* orthorhombic AuSn4(001)/monoclinic AlGa3N4(010) [wurtzite (11-20)] interface: r²SCAN+rVV10 shortest distance across 2.18 Å, interface dipole -0.05 eV
* hexagonal TaB2(10-11)/hexagonal WSe2(0001) interface: r²SCAN+rVV10 shortest distance across 2.87 Å, interface dipole 0.33 eV
* cubic SrHg(111)/orthorhombic GeS(100) interface: r²SCAN+rVV10 shortest distance across 2.82 Å, interface dipole -1.59 eV
* P63/mmc PtSb(10-10) on P6322 SrTa4O11(11-20): r²SCAN+rVV10 shortest distance across 1.97 Å
* cubic BaMoO3(111)/orthorhombic Li2PdO2(011) interface: r²SCAN+rVV10 shortest distance across 1.85 Å, interface dipole 1.06 eV
* tetragonal Nb5Te4(100)/cubic Lu2O3(110) interface: r²SCAN+rVV10 shortest distance across 2.13 Å, interface dipole 1.32 eV
* orthorhombic AuSn4(010)/tetragonal ZnF2(110) interface: r²SCAN+rVV10 shortest distance across 2.58 Å, interface dipole -0.93 eV
* tetragonal PaAs2(001)/rock-salt NiO(100) interface: r²SCAN+rVV10 shortest distance across 2.43 Å, interface dipole 1.05 eV
* orthorhombic RuB2(110)/cubic Cu3TaSe4(110) interface: r²SCAN+rVV10 shortest distance across 2.03 Å, interface dipole 1.33 eV
* P-3m1 Ta2C(01-11) on Pmn21 Te2SO7(110): r²SCAN+rVV10 shortest distance across 1.99 Å, interface dipole 0.03 eV
* fcc Rh(111)/tetragonal CsN3(110) interface: r²SCAN+rVV10 shortest distance across 3.51 Å, interface dipole 1.76 eV
* orthorhombic NiSi(111)/orthorhombic SiSe2(100) interface: r²SCAN+rVV10 shortest distance across 2.29 Å, interface dipole 0.45 eV